{"compound": "hydroxylated monoclinic HfO2(001) surface (7.6 bridging OH/nm²)", "system": "surface O atom (bonded to 2 Hf, and to Hf of the adsorbate; 0.1 Å below the adsorbate-free surface's top heavy atom; one of 2 alike) beside the adsorbed product of the step O-H* + O-Hf(C5H5)(NMe2)2* → (O)2Hf(C5H5)(NMe2)* + HNMe2 (earlier: HfCp(NMe2)3 binds at O-H and loses NMe2 as HNMe2), 0.95 nm⁻² coverage", "method": "r2SCAN+rVV10", "remark": "the product may have lower forms", "shortest O–Hf bond [Å]": 2.04, "d_max(O–Hf) [Å]": 2.12, "interatomic distance of the O-Hf bond (substrate to adsorbate) [Å]": 2.04}